crystal; method; remark; result
Ta (111) contact to single-layer MoTe₂; r2SCAN+rVV10 with HSE06 band edges; this method failed a lab check: a barrier's change between two contacts, against spectra; "barrier height ΦBn 0.652 eV; barrier height ΦBp 0.724 eV"
I4/mcm BaTe₂ (101)/Pnma MoO₃ (100) stack; r2SCAN+rVV10; -; "ideal work of separation 0.70 J/m²; shortest interatomic distance across the interface 2.54 angstrom; interface dipole barrier -2.54 eV"
a-ZrO₂/Co₃W interface; r2SCAN; a learned potential made the glass; "Φm,vac (separated metal slab) 4.332 eV; W_sep (unrelaxed) 2.343 J/m²"
P2₁/c ZnAs₂ (010) on a Pnnm CaCl₂ (100) substrate; r2SCAN+rVV10 with HSE06 band edges; -; "valence-band offset (ZnAs₂ minus CaCl₂) 3.84 eV; conduction-band offset (ZnAs₂ minus CaCl₂) -2.32 eV"
Fm-3m PaN (100)/F-43m BP (110) stack; r2SCAN+rVV10; this method failed a lab check: work of separation; ideal work of separation 2.35 J/m²
Cmcm TiSi₂ (010)/R-3c ScBO₃ (10-14) stack; r2SCAN+rVV10; this method failed a lab check: work of separation; ideal work of separation 1.15 J/m²
F-43m SiC (111)A on a F-43m BP (111)B substrate, coincidence cell 4; HSE06; not checked against measurements; "valence-band offset (SiC minus BP) -1.18 eV; conduction-band offset (SiC minus BP) -0.91 eV"
monolayer HfSeS stacked on monolayer Mo₀.₂₅W₀.₇₅Te₂; r2SCAN+rVV10; unreliable, as it has next to no gap; "binding energy between the layers 15.53 meV/Å^2; interfacial distance 3.604 angstrom; interfacial dipole step ΔV 0.124 eV"